Calculated properties

mBJ gives In2YAlN4 in Ama2 a conduction-band effective mass of 0.22 m₀.
PBEsol predicts that In3AlN4 in C2/m has a conduction-band effective mass of 0.12 m₀.
LDA predicts that Rb$_{2}$SnF$_{6}$ (rubidium hexafluorostannate) in P$\bar{3}$, #147 (strained +1.8% in shear between [0001] and [1$\bar{1}$00]) has a conduction-band effective mass of 0.61 m₀.
r²SCAN gives Sr$_{2}$HgB$_{2}$O$_{6}$ in R$\bar{3}$m, #166 ((0001) biaxial strain, ε = -3%) a conduction-band effective mass of 0.38 m₀.
SCAN gives Sc3Al2N5 in R-3m a conduction-band effective mass of 0.36 m₀.
PBEsol gives Sc$_{4}$InAlN$_{6}$ in Cm, #8 a conduction-band effective mass of 0.39 m₀.
PBEsol predicts that MgCdAl$_{4}$O$_{8}$ in F$\bar{4}$3m, #216 has a conduction-band effective mass of 0.34 m₀.
PBE gives ordered Sn$_{0.1}$Si$_{0.4}$Ge$_{0.5}$ in Cm, #8 (remark: doubtful) a conduction-band effective mass of 0.18 m₀.
GFN1-xTB (tight binding) predicts that 21R-silicon carbide ((11$\bar{2}$0) biaxial strain, ε = +0.5%) (remark: doubtful) has a conduction-band effective mass of 0.59 m₀. As measured, unstrained SiC (α, wurtzite, P63mc) has an electron mass of 0.6 m_e.
PBE predicts that In2Ga3Al3N8 in Cm (remark: doubtful: the differences between the cells may be largely numerical noise or rounding) has a conduction-band effective mass of 0.17 m₀.
PBE predicts that RbScO$_{2}$ in P6$_{3}$/mmc, #194 ((0001) biaxial strain, ε = -3%) has a conduction-band effective mass of 0.62 m₀.
PBEsol predicts that SnPI in Cm (+1.12% shear strain between [010] and [001]) has a conduction-band effective mass of 0.23 m₀.